First-principles data

compound & symmetry & system & theory & remark & result \\
\hline
monoclinic HfO₂ & P2₁/c & Ni on the Hf site (Ni_Hf), charge +1, spin 1/2, about C1 symmetry, nucleus: O with 1 Ni at 1.95 Å and 2 Hf at 2.37 to 2.40 Å, with the most spin & r²SCAN on HSE06 geometries & a lower, rearranged state exists; the ground state is unsure; in a test radical the isotropic part was over 25% off the all-electron value & Fermi contact hyperfine coupling a_iso of ¹⁷O -104 MHz; oxygen-17 anisotropic hyperfine constant b, defined by A∥ = a + 2b -120 MHz \\
hexagonal La₂O₃ & P-3m1 & C on the La site (C_La), charge +3, spin 1, about C1 symmetry, nucleus: O with 5 La at 2.70 to 2.79 Å and 2 O at 2.94 to 2.99 Å, with the most spin & PBEsol on HSE06 geometries & a lower, rearranged state exists; not fully relaxed & Fermi contact hyperfine coupling a_iso of ¹⁷O -9.38 MHz; oxygen-17 anisotropic hyperfine constant b, defined by A∥ = a + 2b -41.5 MHz; ¹⁷O nuclear quadrupole coupling e²Qq/h -9.84 MHz; spin density integrated over the atom's Voronoi cell 0.603 electrons \\
alpha-quartz SiO2 & P3221 & N on O's site next to interstitial Cu, charge -1, spin 1/2, about C1 symmetry, nucleus: O with 2 Si at 1.60 to 1.71 Å, 2.74 Å from the atom with the most spin & HSE06 hybrid DFT & this charge is never the stable one & Fermi contact hyperfine coupling a_iso of ¹⁷O -96.8 MHz; oxygen-17 anisotropic hyperfine constant b, defined by A∥ = a + 2b -21.8 MHz; ¹⁷O nuclear quadrupole coupling e²Qq/h -4.60 MHz; asymmetry parameter η 0.48; spin density integrated over the atom's Voronoi cell 0.137 electrons; s-orbital spin population in the atom's PAW sphere 0.011 electrons \\
ZnGaInO₄ & P2/m & Sn–vacancy defect pair (Sn_In–V_In), Ga and Zn ordered in rows, charge -1, spin 1/2, on the In site with 6 O at a mean 2.19 Å and the In site with 6 O at a mean 2.19 Å, about C1 symmetry, nucleus: O with 1 Zn at 2.02 Å and 2 In at 2.23 Å, with the most spin & PBEsol on HSE06 geometries & - & Fermi contact hyperfine coupling a_iso of ¹⁷O -20.4 MHz; oxygen-17 anisotropic hyperfine constant b, defined by A∥ = a + 2b -81.1 MHz; ¹⁷O nuclear quadrupole coupling e²Qq/h -7.77 MHz; spin density integrated over the atom's Voronoi cell 0.569 electrons \\
monoclinic Ga₂O₃ & - & Cu on the Ga site (Cu_Ga), charge 0, spin 1, on the Ga site with 6 O at a mean 2.00 Å, about Cs symmetry, nucleus: O with 3 Ga at 1.87 to 2.08 Å and 1 Cu at 1.98 Å, 1.98 Å from the atom with the most spin & r²SCAN on HSE06 geometries & in a test radical the isotropic part was over 25% off the all-electron value & Fermi contact hyperfine coupling a_iso of ¹⁷O -28.0 MHz; oxygen-17 anisotropic hyperfine constant b, defined by A∥ = a + 2b -13.5 MHz \\
cubic In₂O₃ & - & Mg–vacancy defect pair (Mg_In–V_O), charge +2, spin 1/2, on the In site with 6 O at a mean 2.19 Å, about C1 symmetry, nucleus: O with 1 Mg at 2.03 Å and 3 In at 2.19 to 2.36 Å, 2.44 Å from the atom with the most spin & DD-PBE0 on HSE06 geometries & - & Fermi contact hyperfine coupling a_iso of ¹⁷O -42.4 MHz; oxygen-17 anisotropic hyperfine constant b, defined by A∥ = a + 2b -48.8 MHz; ¹⁷O nuclear quadrupole coupling e²Qq/h -4.46 MHz; spin density integrated over the atom's Voronoi cell 0.301 electrons \\
α-Al2O3 & R-3c & Mg on Al's site next to interstitial H, charge -1, spin 1/2, about C3 symmetry, nucleus: O with 3 Al at 1.82 to 1.91 Å and 1 Mg at 1.99 Å, 2.1 Å from the atom with the most spin, mean of 3 alike & HSE06 hybrid DFT & this charge is never the stable one & Fermi contact hyperfine coupling a_iso of ¹⁷O -32.8 MHz; oxygen-17 anisotropic hyperfine constant b, defined by A∥ = a + 2b -8.20 MHz; spin density integrated over the atom's Voronoi cell 0.044 electrons; s-orbital spin population in the atom's PAW sphere 0.004 electrons; local p-channel spin population (PAW-sphere projection) 0.036 electrons \\
monoclinic ZrO2 & P21/c & Ti on Zr's site, charge +2, spin 1, about C1 symmetry, nucleus: O with 3 Zr at 2.04 to 2.16 Å, 2.78 Å from the atom with the most spin & r²SCAN on HSE06 geometries & a lower, rearranged state exists; in a test radical the isotropic part was over 25% off the all-electron value & Fermi contact hyperfine coupling a_iso of ¹⁷O -3.63 MHz; oxygen-17 anisotropic hyperfine constant b, defined by A∥ = a + 2b -3.48 MHz \\
rutile SnO₂ & P4₂/mnm & missing O atom (V_O), charge +1, spin 1/2, about C2v symmetry, nucleus: O with 3 Sn at 2.05 to 2.12 Å, 2.05 Å from the atom with the most spin & r²SCAN on HSE06 geometries & in a test radical the isotropic part was over 25% off the all-electron value & Fermi contact hyperfine coupling a_iso of ¹⁷O -108 MHz; oxygen-17 anisotropic hyperfine constant b, defined by A∥ = a + 2b -10.5 MHz \\
rocksalt MgO & - & P on the O site (P_O), charge 0, spin 1/2, about D3d symmetry, nucleus: O with 6 Mg at 2.09 to 2.18 Å, 3.01 Å from the atom with the most spin, mean of 6 alike & HSE06 hybrid DFT & - & Fermi contact hyperfine coupling a_iso of ¹⁷O -17.4 MHz; oxygen-17 anisotropic hyperfine constant b, defined by A∥ = a + 2b -6.70 MHz; ¹⁷O nuclear quadrupole coupling e²Qq/h -0.51 MHz; asymmetry parameter η 0.27; spin density integrated over the atom's Voronoi cell 0.041 electrons; s-orbital spin population in the atom's PAW sphere 0.002 electrons \\
wurtzite ZnO & P6₃mc & vanadium on the Zn site, charge +2, spin 1/2, about Cs symmetry, nucleus: O with 4 Zn at 1.95 to 1.99 Å, 3.79 Å from the atom with the most spin, mean of 2 alike & HSE06 hybrid DFT & - & Fermi contact hyperfine coupling a_iso of ¹⁷O -0.79 MHz; oxygen-17 anisotropic hyperfine constant b, defined by A∥ = a + 2b -0.27 MHz; ¹⁷O nuclear quadrupole coupling e²Qq/h 0.36 MHz; asymmetry parameter η 0.75; spin density integrated over the atom's Voronoi cell 0.001 electrons \\
HfZrO4 & Pc & Ti on Hf's site, polar orthorhombic phase, Hf and Zr in alternate (001) planes, charge +1, spin 1/2, about C1 symmetry, nucleus: O with 1 Ti at 1.89 Å, 1 Zr at 2.25 Å and 1 Hf at 2.52 Å, 2.29 Å from the atom with the most spin & r²SCAN on HSE06 geometries & a lower, rearranged state exists; in a test radical the isotropic part was over 25% off the all-electron value & Fermi contact hyperfine coupling a_iso of ¹⁷O -58.4 MHz; oxygen-17 anisotropic hyperfine constant b, defined by A∥ = a + 2b -57.3 MHz \\